Relaxed structures from a DFT study of these cases:
- the sublimation Al3(CH2SiMe3)6H3(s) → Al3(CH2SiMe3)6H3(g) (CH2SiMe3 has SMILES C[Si](C)(C)[CH2-]); molecular crystal, an ordered model of a disordered crystal
- the sublimation 1/3 Al3(CH2SiMe3)6H3(s) → AlC8H23Si2(g) (CH2SiMe3 has SMILES C[Si](C)(C)[CH2-]); molecular crystal, an ordered model of a disordered crystal
- solid Al3(CH2SiMe3)6H3 (CH2SiMe3 has SMILES C[Si](C)(C)[CH2-]); molecular crystal, an ordered model of a disordered crystal
- gaseous Al3(CH2SiMe3)6H3 (CH2SiMe3 has SMILES C[Si](C)(C)[CH2-]); an ordered model of a disordered crystal
- gaseous AlC8H23Si2, the monomer of Al3(CH2SiMe3)6H3 (CH2SiMe3 has SMILES C[Si](C)(C)[CH2-]); an ordered model of a disordered crystal

They can include metastable forms, forms that only their symmetry keeps from distorting, and reference structures, such as a clean host or a free molecule. Many lattices were held, and may come from another functional.

The crystal (AlC8H23Si2), relaxed in rev-vdW-DF2 with the lattice free:
{"group": "P2_1/c", "cell": {"a": 11.114, "b": 18.999, "c": 22.488, "beta": 119.46}, "sites": [["Al", "4e", 0.2031, 0.1776, 0.8558], ["Al", "4e", 0.2067, 0.186, 0.2732], ["Al", "4e", 0.2369, 0.1681, 0.4213], ["C", "4e", 0.0092, 0.1642, 0.2146], ["C", "4e", 0.0189, 0.149, 0.0797], ["C", "4e", 0.0201, 0.7059, 0.8721], ["C", "4e", 0.0203, 0.133, 0.8073], ["C", "4e", 0.0661, 0.1178, 0.399], ["C", "4e", 0.0819, 0.0632, 0.9439], ["C", "4e", 0.1063, 0.0173, 0.6546], ["C", "4e", 0.1333, 0.6823, 0.6191], ["C", "4e", 0.1678, 0.519, 0.9827], ["C", "4e", 0.1734, 0.5072, 0.8496], ["C", "4e", 0.1942, 0.5345, 0.6826], ["C", "4e", 0.255, 0.6881, 0.4282], ["C", "4e", 0.2797, 0.1515, 0.5971], ["C", "4e", 0.2941, 0.5138, 0.3523], ["C", "4e", 0.3497, 0.1721, 0.2471], ["C", "4e", 0.3533, 0.6437, 0.2242], ["C", "4e", 0.3829, 0.1327, 0.9131], ["C", "4e", 0.3905, 0.2072, 0.08], ["C", "4e", 0.3983, 0.5195, 0.5669], ["C", "4e", 0.4009, 0.707, 0.1115], ["C", "4e", 0.4097, 0.6722, 0.8366], ["C", "4e", 0.4153, 0.1616, 0.5059], ["C", "4e", 0.4284, 0.0896, 0.7937], ["C", "4e", 0.4783, 0.5534, 0.156], ["H", "4e", 0.0031, 0.0917, 0.0795], ["H", "4e", 0.0073, 0.6066, 0.2866], ["H", "4e", 0.014, 0.6375, 0.1515], ["H", "4e", 0.0289, 0.6663, 0.474], ["H", "4e", 0.0298, 0.0875, 0.7791], ["H", "4e", 0.0309, 0.1317, 0.4358], ["H", "4e", 0.0375, 0.0445, 0.9754], ["H", "4e", 0.0516, 0.6876, 0.2634], ["H", "4e", 0.054, 0.6696, 0.7319], ["H", "4e", 0.0544, 0.7222, 0.5889], ["H", "4e", 0.0562, 0.6847, 0.9238], ["H", "4e", 0.07, 0.6752, 0.8485], ["H", "4e", 0.092, 0.196, 0.6578], ["H", "4e", 0.1058, 0.075, 0.6593], ["H", "4e", 0.1175, 0.5052, 0.0128], ["H", "4e", 0.1304, 0.0162, 0.2982], ["H", "4e", 0.1308, 0.1586, 0.1033], ["H", "4e", 0.131, 0.0178, 0.9339], ["H", "4e", 0.1519, 0.0131, 0.1937], ["H", "4e", 0.1618, 0.5053, 0.2063], ["H", "4e", 0.1648, 0.1008, 0.9754], ["H", "4e", 0.1667, 0.0045, 0.6291], ["H", "4e", 0.1722, 0.5648, 0.8436], ["H", "4e", 0.1727, 0.577, 0.9809], ["H", "4e", 0.1751, 0.1658, 0.5564], ["H", "4e", 0.1858, 0.6673, 0.5903], ["H", "4e", 0.1896, 0.0023, 0.8131], ["H", "4e", 0.19, 0.2452, 0.903], ["H", "4e", 0.2104, 0.708, 0.6668], ["H", "4e", 0.2213, 0.2274, 0.797], ["H", "4e", 0.2387, 0.5186, 0.6503], ["H", "4e", 0.247, 0.6295, 0.1856], ["H", "4e", 0.2676, 0.153, 0.3543], ["H", "4e", 0.275, 0.0005, 0.5105], ["H", "4e", 0.2786, 0.5544, 0.7314], ["H", "4e", 0.2828, 0.0089, 0.3792], ["H", "4e", 0.2847, 0.1945, 0.0395], ["H", "4e", 0.2874, 0.6327, 0.4396], ["H", "4e", 0.2881, 0.0937, 0.5978], ["H", "4e", 0.2883, 0.1674, 0.6462], ["H", "4e", 0.2889, 0.527, 0.3988], ["H", "4e", 0.2926, 0.6941, 0.0744], ["H", "4e", 0.2933, 0.716, 0.4773], ["H", "4e", 0.3071, 0.7107, 0.4017], ["H", "4e", 0.3106, 0.132, 0.2061], ["H", "4e", 0.3154, 0.559, 0.5515], ["H", "4e", 0.3199, 0.5627, 0.3346], ["H", "4e", 0.3222, 0.7006, 0.8357], ["H", "4e", 0.3301, 0.1148, 0.7572], ["H", "4e", 0.3499, 0.6952, 0.246], ["H", "4e", 0.3562, 0.2221, 0.2234], ["H", "4e", 0.3732, 0.0254, 0.09], ["H", "4e", 0.3732, 0.5325, 0.1241], ["H", "4e", 0.3844, 0.1132, 0.9599], ["H", "4e", 0.3888, 0.6154, 0.8358], ["H", "4e", 0.3894, 0.6045, 0.2657], ["H", "4e", 0.3953, 0.5001, 0.5199], ["H", "4e", 0.4027, 0.1861, 0.1283], ["H", "4e", 0.4036, 0.7379, 0.6274], ["H", "4e", 0.4112, 0.685, 0.789], ["H", "4e", 0.4458, 0.1052, 0.5134], ["H", "4e", 0.4463, 0.046, 0.7665], ["H", "4e", 0.4612, 0.7036, 0.0846], ["H", "4e", 0.4631, 0.179, 0.0683], ["H", "4e", 0.4644, 0.1735, 0.9299], ["H", "4e", 0.4656, 0.0171, 0.3007], ["H", "4e", 0.4695, 0.0527, 0.3749], ["H", "4e", 0.4882, 0.6285, 0.6927], ["H", "4e", 0.496, 0.1897, 0.5], ["Si", "4e", 0.0555, 0.6033, 0.6383], ["Si", "4e", 0.0616, 0.6974, 0.3754], ["Si", "4e", 0.0738, 0.0194, 0.394], ["Si", "4e", 0.4197, 0.1946, 0.5858], ["Si", "4e", 0.4267, 0.0578, 0.8729], ["Si", "4e", 0.472, 0.6449, 0.1866]]}

A free molecule (3 Al, 24 C, 69 H and 6 Si atoms), relaxed in rev-vdW-DF2:
102
pbc="F F F"
H 1.794 1.097 5.338
H 2.495 2.701 5.666
H 3.507 1.408 4.975
H -0.003 3.585 2.305
H 0.258 3.982 4.016
H -0.46 2.418 3.567
H 4.272 3.308 2.581
H 3.26 4.579 3.305
H 2.991 4.081 1.62
H 4.55 2.859 -0.346
H 5.174 2.06 -1.807
H 4.226 1.132 -0.628
H 2.132 4.496 -3.538
H 3.861 4.099 -3.699
H 3.282 5.007 -2.281
H 3.136 1.124 -4.054
H 1.401 1.457 -3.851
H 2.196 0.242 -2.827
H -2.03 -5.669 -1.888
H -1.289 -4.678 -0.613
H -0.274 -5.38 -1.895
H -4.005 -3.337 -2.455
H -3.403 -1.719 -2.881
H -3.221 -2.334 -1.217
H -2.422 -4.624 -4.742
H -1.764 -3.041 -5.223
H -0.662 -4.392 -4.875
H 2.116 -5.575 -0.765
H 3.714 -5.078 -1.367
H 2.244 -4.311 -2.01
H 3.425 -1.507 -1.288
H 4.881 -2.27 -0.615
H 3.921 -1.156 0.386
H 3.798 -3.401 2.563
H 4.707 -4.503 1.5
H 3.13 -4.999 2.162
H -5.099 2.134 -0.452
H -5.272 2.039 -2.221
H -5.389 3.613 -1.398
H -3.138 4.802 -3.207
H -2.996 3.25 -4.069
H -1.561 3.985 -3.318
H -1.293 4.108 -0.205
H -2.59 3.46 0.828
H -2.874 4.917 -0.145
H -4.111 -2.93 1.584
H -3.052 -3.57 2.863
H -2.344 -2.944 1.358
H -4.297 0.034 4.742
H -4.176 -1.72 5.02
H -5.35 -1.082 3.844
H -0.53 -0.974 2.902
H -1.155 -1.601 4.442
H -1.215 0.145 4.106
H 1.64 0.057 2.546
H 3.109 0.705 1.789
H 0.387 2.924 -1.443
H 1.46 3.671 -0.247
H -0.385 -1.215 -3.049
H 0.786 -2.542 -2.939
H 1.176 -2.235 1.667
H 0.468 -3.687 0.939
H -1.186 1.266 -2.101
H -2.785 0.518 -2.234
H -3.419 1.235 2.076
H -4.3 0.062 1.086
H 1.003 -0.151 -0.592
H -0.603 1.178 0.896
H -1.248 -1.14 0.064
C 2.5 1.855 4.96
C 0.299 3.163 3.278
C 3.248 3.712 2.626
C 4.313 2.114 -1.122
C 3.032 4.191 -2.978
C 2.331 1.225 -3.307
C -1.252 -4.914 -1.69
C -3.187 -2.618 -2.282
C -1.603 -3.909 -4.564
C 2.712 -4.709 -1.095
C 3.853 -1.952 -0.374
C 3.696 -4.146 1.756
C -4.859 2.646 -1.399
C -2.644 3.817 -3.193
C -2.379 3.932 -0.147
C -3.146 -2.782 2.097
C -4.333 -0.95 4.247
C -1.329 -0.853 3.651
C 2.057 0.944 2.033
C 1.305 2.756 -0.852
C -0.142 -2.138 -2.489
C 1.104 -2.807 0.723
C -2.174 1.196 -1.609
C -3.325 0.25 1.577
Al 1.039 1.26 0.389
Al 0.223 -1.681 -0.619
Al -1.96 0.415 0.177
Si 2.028 2.402 3.22
Si 2.738 2.575 -2.054
Si -1.527 -3.382 -2.757
Si 2.824 -3.403 0.26
Si -3.001 2.886 -1.593
Si -3.039 -1.07 2.882

A free molecule (3 Al, 24 C, 69 H and 6 Si atoms), relaxed in rev-vdW-DF2:
102
pbc="F F F"
H 1.756 0.779 5.422
H 2.495 2.344 5.839
H 3.479 1.064 5.087
H 0.297 3.762 4.24
H -0.451 2.237 3.71
H 0.039 3.456 2.51
H 3.318 4.328 3.585
H 3.053 3.924 1.874
H 4.308 3.073 2.804
H 4.604 2.78 -0.189
H 5.201 2.047 -1.696
H 4.238 1.078 -0.562
H 2.2 4.64 -3.268
H 3.918 4.216 -3.467
H 3.371 5.057 -1.996
H 3.12 1.283 -3.978
H 1.395 1.642 -3.737
H 2.174 0.355 -2.792
H -2.12 -5.53 -2.095
H -1.388 -4.587 -0.781
H -0.359 -5.282 -2.055
H -4.028 -3.137 -2.652
H -3.377 -1.524 -3.023
H -3.249 -2.186 -1.372
H -2.421 -4.419 -4.929
H -1.725 -2.838 -5.363
H -0.655 -4.216 -5.021
H 2.026 -5.582 -0.955
H 3.635 -5.093 -1.535
H 2.181 -4.281 -2.158
H 3.401 -1.519 -1.341
H 4.843 -2.329 -0.694
H 3.902 -1.234 0.344
H 4.633 -4.622 1.348
H 3.049 -5.121 1.99
H 3.736 -3.545 2.446
H -5.054 2.252 -0.579
H -5.116 2.295 -2.357
H -5.247 3.805 -1.424
H -2.85 5.033 -3.029
H -2.686 3.53 -3.97
H -1.289 4.18 -3.082
H -1.231 4.116 0.046
H -2.615 3.448 0.946
H -2.793 4.965 0.043
H -4.229 -2.907 1.357
H -3.215 -3.632 2.626
H -2.46 -2.958 1.166
H -4.409 -0.085 4.642
H -4.341 -1.852 4.841
H -5.47 -1.129 3.67
H -0.628 -1.111 2.838
H -1.305 -1.784 4.336
H -1.312 -0.025 4.073
H 1.6 -0.109 2.575
H 3.092 0.541 1.867
H 0.441 3.012 -1.243
H 1.546 3.651 -0.015
H -0.356 -1.085 -3.102
H 0.787 -2.439 -3.022
H 1.134 -2.314 1.588
H 0.403 -3.724 0.8
H -1.084 1.375 -2.051
H -2.699 0.68 -2.264
H -3.448 1.21 2.053
H -4.325 0.104 0.984
H 1.004 -0.136 -0.577
H -0.599 1.141 0.958
H -1.268 -1.119 0.002
C 2.483 1.537 5.089
C 0.326 2.98 3.463
C 3.292 3.497 2.862
C 4.345 2.083 -1.003
C 3.097 4.286 -2.734
C 2.326 1.36 -3.217
C -1.33 -4.798 -1.862
C -3.197 -2.444 -2.443
C -1.593 -3.723 -4.719
C 2.638 -4.716 -1.255
C 3.821 -2.002 -0.442
C 3.627 -4.261 1.615
C -4.742 2.826 -1.467
C -2.382 4.036 -3.04
C -2.323 3.967 0.018
C -3.272 -2.808 1.896
C -4.459 -1.044 4.101
C -1.442 -1 3.574
C 2.044 0.793 2.114
C 1.358 2.779 -0.672
C -0.139 -2.031 -2.572
C 1.056 -2.848 0.622
C -2.089 1.312 -1.592
C -3.362 0.248 1.51
Al 1.052 1.221 0.479
Al 0.207 -1.654 -0.681
Al -1.95 0.446 0.163
Si 2.039 2.185 3.377
Si 2.775 2.629 -1.896
Si -1.545 -3.236 -2.899
Si 2.768 -3.457 0.143
Si -2.87 3.024 -1.526
Si -3.139 -1.136 2.76

A free molecule (1 Al, 8 C, 23 H and 2 Si atoms), relaxed in rev-vdW-DF2:
34
pbc="F F F"
H 1.253 -2.615 1.671
H 4.208 2.152 1.126
H 3.232 3.628 1.325
H 3.428 2.899 -0.287
H 0.673 0.72 3.156
H 1.584 2.199 3.501
H 2.448 0.66 3.289
H 0.298 2.793 -0.584
H 0.156 3.526 1.032
H -0.685 2.001 0.667
H -2.066 0.898 -1.776
H -1.788 -0.117 -3.21
H -0.428 0.322 -2.152
H -3.866 -2.864 -0.671
H -3.953 -2.124 -2.287
H -4.27 -1.141 -0.837
H -1.117 -3.173 -2.878
H -0.919 -3.853 -1.248
H 0.275 -2.698 -1.891
H 2.909 -0.403 0.202
H 1.661 0.177 -0.927
H -1.783 -1.948 1.301
H -1.646 -0.209 0.948
Al 0.653 -1.364 0.872
C 3.298 2.671 0.783
C 1.604 1.264 2.917
C 0.244 2.568 0.494
C -1.493 0.039 -2.16
C -3.644 -1.95 -1.244
C -0.804 -2.936 -1.849
C 1.875 -0.02 0.14
C -1.285 -1.21 0.647
Si 1.765 1.614 1.066
Si -1.816 -1.508 -1.134

A free molecule (1 Al, 8 C, 23 H and 2 Si atoms), relaxed in rev-vdW-DF2:
34
pbc="F F F"
H 2.215 -2.489 -0.223
H 2.424 3.708 -0.863
H 2.361 3.591 -2.639
H 3.629 2.731 -1.732
H -1.049 1.23 -1.527
H -0.582 2.642 -2.502
H -0.568 2.742 -0.726
H 2.771 0 -3.072
H 1.59 0.942 -4.009
H 1.051 -0.464 -3.078
H -2.579 0.795 1.042
H -0.955 1.022 1.728
H -2.321 0.621 2.794
H -0.061 -3.045 2.8
H -0.768 -1.866 3.926
H 0.604 -1.397 2.911
H -2.983 -3.456 1.667
H -3.882 -2.07 1.01
H -3.602 -2.197 2.764
H 1.324 1.085 0.849
H 2.885 0.539 0.189
H -1.307 -1.104 -0.851
H -0.897 -2.774 -0.389
Al 1.153 -1.296 -0.116
C 2.567 3.025 -1.716
C -0.352 2.082 -1.581
C 1.743 0.398 -3.063
C -1.876 0.423 1.805
C -0.332 -1.984 2.921
C -3.148 -2.372 1.774
C 1.796 0.549 0.005
C -0.76 -1.714 -0.109
Si 1.446 1.519 -1.569
Si -1.537 -1.417 1.578
